DFT results

Li3Ba2Pt12Ga2 intermetallic in No. 12, ISPIN = 1 by DFT-r2SCAN => E_form -0.60 eV per atom
rubidium sodium nickel fluoride Rb2NaNiF6 in No. 139 by r²SCAN+U => E_form -2.67 eV per atom
lithium indium aluminum sulfide Li5In2Al3S10 in No. 5 by DFT-r2SCAN => E_form -1.33 eV per atom
Ruddlesden–Popper Sr3Ti2O7 in I4/mmm by r²SCANh => E_form -3.42 eV per atom
platinum titanium oxide PtTi2O6 in No. 162 by r²SCAN+rVV10 => E_form -2.27 eV per atom
ilmenite-type MgNaCl3 by r²SCAN0 => E_form -2.17 eV per atom
Zr2TcFe3 in P63/mmc by DFT-r2SCAN => E_form -0.22 eV per atom
NaMgFeF6 in R3 by r²SCAN+U => E_form -3.12 eV per atom
calcium magnesium zinc germanide Ca2Mg3Zn3Ge3 in No. 189 by DFT-r2SCAN => E_form -0.45 eV per atom
CsWOF5 in I4mm by HSE06+D3 => E_form -2.74 eV per atom
NaOH in Cmc21 by DFT-PBE => E_form -1.32 eV per atom; vs measured: NaOH (α, Cmcm): formation enthalpy -426.6 kJ/mol (298 K)
bismuth nickel chromium oxide Bi2NiCrO6 in No. 146 by r²SCAN+U => E_form -1.53 eV per atom